Q: What does SevenNet-0 (machine-learned potential) give for cesium silver thallium chloride (Cs2AgTlCl6) (space group P4/mmm, tetragonal)?
A: The bulk modulus B0 is 21 GPa.

Q: What does GW (G0W0@PBE) give for α-gallium mononitride ((11-20) biaxial strain, ε = +2.4%)?
A: The computed direct gap Eg,dir is 2.373 eV.
When unstrained GaN (P63mc) is measured, the band gap is 3.36 eV (bulk).

Task: estimate the DFT-PBEsol result for GeSi2N4 (space group Pm, monoclinic) (+1.6% strain along the [001] axis, no transverse cell relaxation).
Answer: computed band gap 3.5 eV

Task: estimate the DFT (LDA) result for chromous bromide (space group P-1, triclinic) ((001) biaxial strain, ε = -1%) (remark: doubtful: the k-points may have missed a band edge, or a crossing of bands).
Answer: computed band gap 0.2 eV